| compound | space group | system | functional | remark | result |
|---|---|---|---|---|---|
| Ba2TlNbO6 | R-3 | - | MACE-MPA-0 (machine-learned potential) | - | volume 15.7 Å³/atom |
| cubic RhCoHgAl | F-43m | - | r²SCAN | doubtful: the cells may be in different spin or electronic states, so their differences needn't come from the stated change; without LO-TO splitting | top optical phonon 237 cm-1 |
| tetragonal Hf$_{5}$TaAg$_{2}$ | P-4m2 | uniaxial strain ∥ [001]: -2.4% | r²SCAN | - | density of states within about 0.2 eV of the Fermi level 0.896 states/eV per atom; energy relative to the unstrained cell 8.732 meV/atom; uniaxial stress, positive in tension -5.964 GPa |
| Sn3Bi | I-42d | - | r2SCAN+rVV10 | doubtful: it includes the strain energy of another functional's geometry | energy of formation 0.08 eV/atom |
| AuInO2 | P63/mmc | on the lattice of AuBiO2 | WC | - | density of states within about 0.2 eV of the Fermi level 0.352 states/eV per atom |
| tetragonal In$_{2}$CaF$_{4}$ | I4/mmm | - | r2SCAN+rVV10 | - | energy of formation -2.92 eV/atom |
| trigonal V$_{2}$Ni$_{12}$Si$_{7}$ | P-3 | - | r²SCAN | - | energy of formation -0.49 eV/atom |
| hexagonal TiMoInC | P6$_{3}$mc | - | r2SCAN+SOC | - | energy of formation -0.51 eV/atom |
| tetragonal Sn$_{2}$SiGeO$_{8}$ | I-4m2 | - | r²SCAN | - | bulk modulus 214 GPa |
| triclinic C$_{10}$H$_{9}$N$_{3}$ | P-1 | under 2 GPa | rVV10 | - | calculated smallest direct gap 2.406 eV |
| rhombohedral HfZrTa$_{2}$N$_{4}$ | R3m | - | PET-OMat-S (machine-learned potential) | - | shear modulus (Hill average) 105.0 GPa; Young's modulus (Hill average) 279.2 GPa; elastic constant C11 405.7 GPa; elastic constant C12 191.6 GPa; elastic constant C13 227.7 GPa; elastic constant C33 351.1 GPa |
| Ti2Co3NiAl10 | Amm2 | - | HSE | - | calculated band gap 0.00 eV |
| orthorhombic TiNb$_{5}$NiPt | Pmm2 | biaxial ε$_{∥}$ = -0.75%, (100) plane | GGA-PBEsol | - | density of states within about 0.2 eV of the Fermi level 0.807 states/eV per atom; energy relative to the unstrained cell 2.410 meV/atom; mean in-plane stress, positive in tension -3.254 GPa |
| monoclinic TeBr | C2/m | shear strain of +1.12% between the [010] and [100] directions | rev-vdW-DF2 | - | energy relative to the unstrained cell 0.177 meV/atom; shear stress 0.151 GPa |
| hexagonal Ga$_{2}$TeSe | P-6m2 | - | MACE-MPA-0+D3(BJ) (machine-learned potential) | without LO-TO splitting | top optical phonon 262 cm-1 |
| monoclinic Sr$_{2}$Mg$_{2}$ZnHg$_{3}$Si$_{4}$ | Cm | Cm-ordered, unlike-pair fraction 50% | PET-OMAD-S (machine-learned potential) | - | energy of formation -0.23 eV/atom |